Computed values

[r²SCAN] Mg2CdZnO4 [P4mm]: a-axis lattice constant = 3.106 Å, c = 8.796 Å, mass per unit volume = 5.684 g/cm3, average nearest-neighbor distance = 2.088 Å, minimum first-shell distance around Mg = 2.019 Å, largest Mg–ligand distance in the first coordination shell = 2.197 Å
[PBEsol] VGeO4 [I-4], -1% uniaxial strain along [001]: lowest ω_opt(Γ) (< 0 if imaginary) = 119.0 cm-1
[r²SCAN] Ag2CuSiTe4 [I-42m], +3% uniaxial strain along [001]: calculated electronic band gap = 0.00 eV
[r²SCAN] Mo4RuAlN2 [P-6m2]: mass per unit volume = 8.932 g/cm3, average nearest-neighbor distance = 2.304 Å, a-axis lattice constant = 2.816 Å, c = 14.62 Å, mean Mo-site bond distance (CN = 3) = 2.158 Å
[HSE06] AgLi2LaP2 [P-3m1], +1.5% uniaxial strain along [0001]: calculated minimum direct band gap = 0.897 eV, energy relative to the unstrained structure = 1.493 meV atom⁻¹, longitudinal stress in uniaxial tension (+) or compression (−) = 1.749 GPa
[HSE06] ZrFe4Au [F-43m], -0.5% biaxial strain in the (001) plane: density of electronic states g(E) within roughly 0.2 eV on either side of the Fermi level = 0.522 states/eV per atom, spin polarisation near the Fermi level = -7.73 %, maximum atom-resolved spin moment = 3.003 μ_B, energy relative to the unstrained structure = 0.511 meV atom⁻¹, average in-plane stress (σ_xx + σ_yy)/2 (tensile > 0) = -1.195 GPa
[PBEsol] MgCd2ZnTe4 [R3m] (remark: without LO-TO splitting): highest optical phonon frequency at Γ = 267 cm-1
[r²SCAN] Zr3TaSi4 [Pm]: mass per unit volume = 6.950 g/cm3, average nearest-neighbor distance = 2.568 Å, a-axis lattice constant = 5.232 Å, cell length b = 3.778 Å, c = 6.854 Å, lattice parameter β (conventional cell) = 90.73 °
[SCAN+rVV10] TaSe2H [R3m]: ΔE_f = -0.78 eV/atom
[HISS] H [I4/mmm], at 3 GPa: calculated electronic band gap = 10.17 eV [lab value: H2 (solid, P63/mmc) at ambient pressure: optical gap 11.1 eV (solid hydrogen, absorption edge, approximate)]
[LDA] HfMoGe2 [Imm2]: density of electronic states g(E) within roughly 0.2 eV on either side of the Fermi level = 0.873 states/eV per atom, average Fermi velocity = 2.372 10⁵ m/s
[LDA] Ta10CoIr [C2/m] (remark: doubtful: it includes the strain energy of another functional's geometry): ΔE_f = -0.12 eV/atom
[PBEsol] Rb2TaNbO6 [Amm2]: mass per unit volume = 6.779 g/cm3, average nearest-neighbor distance = 2.107 Å, a-axis lattice constant = 8.016 Å, cell length b = 5.743 Å, c = 5.756 Å, mean Rb-site bond distance (CN = 12) = 2.862 Å
[r2SCAN+SOC] La2Y2PSbBi2 [P2/m], +2.4% biaxial strain in the (100) plane: density of electronic states g(E) within roughly 0.2 eV on either side of the Fermi level = 0.147 states/eV per atom
[PBEsol] YSc2In3TeS5 [Cm] (remark: doubtful): average ε_∞ = 11.38, n_∞ (orientational average) = 3.373
[PBEsol] CdZn2In2O6 [R3m]: bulk modulus = 138 GPa
[rVV10] In4Se3S [Cm]: bulk modulus = 29 GPa
[LDA] Mg2ScSn [P4/mmm], at 6 GPa: volume = 18.8 Å³/atom
[LDA] TaZrWMo [F-43m]: volume = 16.7 Å³/atom
[LDA] Mg2Cd3Se2Te3 [Imm2] (remark: doubtful: it includes the strain energy of another functional's geometry): ΔE_f = -0.61 eV/atom
[HSE06] α-Ga2O3 [R-3c], -3.6% biaxial strain in the (10-10) plane, other dimensions held: calculated electronic band gap = 5.45 eV [lab value: unstrained Ga2O3 (α, corundum, R-3c): band gap 5.1 eV]
[LDA] Zr3Sb2 [R-3m]: density of electronic states g(E) within roughly 0.2 eV on either side of the Fermi level = 0.875 states/eV per atom
[vdW-DF-cx] CaMg2La [Fm-3m] (remark: doubtful: it includes the strain energy of another functional's geometry): ΔE_f = -0.10 eV/atom
[r2SCAN+SOC] HfV2Rh9 [P-3m1], +1.6% biaxial strain in the (0001) plane, other dimensions held: density of electronic states g(E) within roughly 0.4 eV on either side of the Fermi level = 0.724 states/eV per atom
[r²SCAN] Co2NiSi3P6 [C2], +2.4% biaxial strain in the (010) plane: largest Ni–ligand distance in the first coordination shell = 2.206 Å, strain component in the direction normal to (010) = -2.948 %
[PET-OMat-S (machine-learned potential)] SrO2 [C2/c], -1.5% biaxial strain in the (001) plane: energy relative to the unstrained structure = 2.714 meV atom⁻¹, average in-plane stress (σ_xx + σ_yy)/2 (tensile > 0) = -1.860 GPa
[PBEsol+D3(BJ)-ATM] ZnRh2In [Fm-3m], on the lattice of LiRh2In: lowest ω_opt(Γ) (< 0 if imaginary) = 189.1 cm-1
[r²SCAN] NiCo2In3 [P4/mmm]: density of electronic states g(E) within roughly 0.2 eV on either side of the Fermi level = 0.487 states/eV per atom, spin polarisation near the Fermi level = -20.62 %, maximum atom-resolved spin moment = 1.068 μ_B
[PBEsol] NaLi2BiI6 [R3], +3% biaxial strain in the (0001) plane: static dielectric constant ε_0 = 13.6
[MACE-MPA-0 (machine-learned potential)] GaAl4Sb5 [I-4]: bulk modulus = 53 GPa
[PBEsol] SiMoO5 [C2/c]: calculated electronic band gap = 1.85 eV
[HSE06] Ti3Te4 [R-3m]: net spin moment = 0.57 μ_B/atom